formula & symmetry & system & functional & remark & substitution energy [eV] \\
\hline
trigonal Mo4Ta5 & #164 & vanadium at the Ta position (site 3 of 3), 1 in every 20 substituted & SG4 & doubtful: it includes the strain energy of another functional's geometry & 0.20 \\
triclinic AlGa2B3As6 & #1 & P at the As position (site 5 of 6), 1 in every 24 substituted & r2SCAN+D3(BJ)+SOC & doubtful: it includes the strain energy of another functional's geometry & -0.34 \\
beta-plumbic oxide & #136 & H at the O position, 1 in every 16 substituted & TM & - & 2.09 \\
rhombohedral Hf3Y5As8 & #166 & Ge at the As position (next to 3 Hf and 3 Y), 1 in every 16 substituted & TM & doubtful: it includes the strain energy of another functional's geometry & 0.95 \\
Ni2Ag2In5Bi & P3m1 & Ga substituting for In (6-fold site), 1 in 15 & PET-OMat-S (machine-learned potential) & - & -0.22 \\
Hf3Ti2Se9Te & P3m1 & Nb substituting for Hf (site 1 of 3), 1 in 9 & r2SCAN+D3(BJ) & - & 2.15 \\
rhombohedral LaMg8Sb6 & #148 & As at the Sb position, 1 in every 12 substituted & PET-OMAD-S (machine-learned potential) & - & -0.43 \\
γ-disodium molybdate & - & Nb at the Mo position, 1 in every 4 substituted & r2SCAN+rVV10 & - & 1.09 \\
Hf3GeO8 & I-42m & Sc substituting for Hf (8-fold site), 1 in 12 & HSE06 & doubtful: it includes the strain energy of another functional's geometry & 3.67 \\
orthorhombic Cu2LaSb2 & #67 & Pb at the Sb position (5-fold site), 1 in every 12 substituted & PBEsol & - & 0.70 \\
MnAl & Pm-3m & Mg substituting for Mn, 1 in 16 & PET-OMat-S (machine-learned potential) & - & 1.45 \\
cubic Na3TeF & #221 & I at the Te position, 1 in every 8 substituted & PBEsol+D3(BJ) & doubtful & 0.63 \\